Computed values

Crystal; Symmetry; measured; Method; Result
defect chalcopyrite In2Se4Zn; -; density 5.36 g/cm³ (direct experimental density, not x-ray); r2SCAN+rVV10; "crystal density 5.41 g/cc; signed distance to the hull of all other phases (positive above) -19 meV/atom; atomization energy per atom 3.28 eV/atom"
Mg2Sc2Zr6C3N7; Cmmm; -; r²SCAN; "crystal density 5.68 g/cc; signed distance to the hull of all other phases (positive above) 41 meV/atom; atomization energy per atom 6.66 eV/atom; DOS(E_F) 0.10 per eV per atom"
monoclinic F2O4SSn; P21/c; -; r²SCAN; "crystal density 4.18 g/cc; signed distance to the hull of all other phases (positive above) 45 meV/atom; atomization energy per atom 4.19 eV/atom"
monoclinic Cl5CuK4; P21/m; -; r²SCAN; "crystal density 2.23 g/cc; signed distance to the hull of all other phases (positive above) 29 meV/atom; atomization energy per atom 3.26 eV/atom"